Crystal & Symmetry & Method & Result \\
\hline
LaAc$_3$Fe$_4$O$_{12}$ & Pm & r2SCAN+U & total magnetic moment per atom 0.0 μB/atom \\
Li7Mo4N8 & R-3m & r2SCAN & density ρ 5.35 g/cc; decomposition energy (negative if stable) -31 meV per atom; E$_{coh}$ per atom 4.56 eV per atom; DOS at the Fermi level 0.09 per eV per atom \\
Li$_2$FeTiO$_4$ & Cm & r2SCAN linear response, Monte Carlo & AFM transition temperature T_N from linear-response J$_{ij}$ 157 K \\
Co$_2$As$_2$O$_5$ & C2 & r2SCAN+U & total magnetic moment per atom 0.0 μB/atom \\